{"formula": "α-cristobalite SiO2(101) with 4.9 single silanols per nm²", "case": "reaction O-H* + SnMe(NMe2)3 → O-Sn(NMe2)3* + CH4 (first ligand exchange), 1.63 nm² cell", "xc": "transition-state theory on HSE06-D3(BJ)//r²SCAN+rVV10 with a ωB97M-V cluster correction", "remark": "r2SCAN+rVV10 missed its lab check on barriers; a barrierless path may exist", "log10 surface reaction rate constant (s⁻¹, from the adsorbed state, 100 °C)": -7.6, "log10 surface reaction rate constant (s⁻¹, from the adsorbed state, 200 °C)": -3.3, "log10 surface reaction rate constant (s⁻¹, from the adsorbed state, 300 °C)": -0.5, "log10 surface reaction rate constant (s⁻¹, from the adsorbed state, 400 °C)": 1.5}